Simulation summary

- MoSTe (space group P-6m2): PBEsol+DMFT largest persistent d-electron local moment in the paramagnet 0.035 μB, largest unscreened (instantaneous) d-shell local moment 1.761 μB, ratio of the quasiparticle effective mass to the band mass 1.063
- ordered Ga0.5Al0.5Sb (space group P-4m2): r²SCAN ΔHf -0.24 eV per atom
- LaPtZn (space group P63/mmc): HSE12 (remark: doubtful) DOS within ~0.2 eV of EF 0.602 states/eV per atom
- ordered Cd0.4Zn0.6O (space group Cm), uniaxially strained by -1.2% along [100]: HSE06 (remark: without LO-TO splitting) highest Γ-point phonon frequency 557 1/cm
- Li2SiO3 (space group Cc): TASK electron band mass 0.62 mₑ
- AlGaSSe2 (space group Cc): r²SCAN+D4 (remark: doubtful: it includes the strain energy of another functional's geometry) mixing enthalpy with respect to I41md Ga2SSe2 and I41md Al2SSe2 2.995 meV atom⁻¹
- Mg2ZnCdO4 (space group I-4): LAK mean atomic volume 13.1 A^3/atom
- BaSrZnGa (space group R3m): HSE06 calculated band-gap energy 0.00 eV
- Sr2Cu2GeSi (space group P4mm): PBEsol mean atomic volume 21.4 A^3/atom
- RuHCl6 (space group C2/m), external pressure of 2 GPa: r²SCAN+rVV10 ω_max(Γ) of the simulation cell 1010 1/cm, largest single-site spin moment (m_max) 1.677 μB
- YNi4In (space group F-43m): r²SCAN (remark: without LO-TO splitting) highest Γ-point phonon frequency 292 1/cm
- KInP2S6 (space group Imm2): SevenNet-l3i5 (machine-learned potential) mean atomic volume 28.5 A^3/atom
- K2Mg2AsP (space group P21/m), (2,2) superlattice: LAK electron band mass 0.22 mₑ
- YNbN2 (space group P63/mmc): HISS calculated band-gap energy 0.47 eV
- Ta2NbN3 (space group Ima2): PET-OMat-S (machine-learned potential) mean atomic volume 11.6 A^3/atom
- MgZn5O6 (space group P-3m1): LDA hole conductivity effective mass (directional harmonic mean) 1.080 mₑ
- WAuSe4 (space group P2/m): r²SCAN mean distance between the tungsten site and the 6 closest atoms 2.532 Å
- MoNbCu3Al3 (space group P4mm): r²SCAN+rVV10+SOC calculated band-gap energy 0.00 eV
- ScCuSSe (space group C2/m): N12 hole conductivity effective mass (directional harmonic mean) 0.344 mₑ
- BeTe (space group P42/mnm), uniaxially strained by +2% along [110]: HSE06 calculated band-gap energy 2.59 eV [experiment: unstrained BeTe (F-43m): band gap 2.8 eV (indirect)]
- Y2ScRh3Ni6 (space group C2/m): optB86b-vdW calculated band-gap energy 0.00 eV
- CuAgHgSnSe2Te2 (space group C2): r²SCAN mean atomic volume 29.2 A^3/atom
- HfNb2TiC4 (space group P2/m): r²SCAN+SOC ΔHf -0.90 eV per atom
- Al2AsSbO8 (space group Cmmm): HSE06 ΔHf -2.08 eV per atom